r²SCAN gives monoclinic CuZnAg4La8Mg2 (space group No. 10) a Zn–neighbour distance averaged over the 8 closest atoms of 3.246 Å and a Cu–neighbour distance averaged over the 8 closest atoms of 3.143 Å.

r²SCAN+SOC gives an Ag dopant on a Mg site in hexagonal Au2YMg (space group No. 194) (1 in every 8 substituted) a substitution energy E_sub of 0.77 eV.